Calculated properties

When the Ga4Ir2Sc3(110) surface [C2/m] (7.8 Å thick film) is calculated with r2SCAN, the work function is 4.3 eV. When HgTi2Br4 [C2/m] is calculated with PBEsol+DMFT, the largest lasting moment of a d shell in the paramagnet is 0.230 μB and the largest instantaneous moment of a d shell is 1.605 μB. We ran r2SCAN+rVV10 on the gallium tantalate(001) surface [C2/m] (19.1 Å thick film) and found that its ionization potential is 7.2 eV. We ran r2SCAN on Ta substituting for Sn in Ti3Sn [Pm-3m] (1 in 8) and found that its lattice constant a is 4.150 Å, its mean distance from the doped site to its 12 nearest neighbours is 2.866 Å and its change in volume per atom is -0.304 %.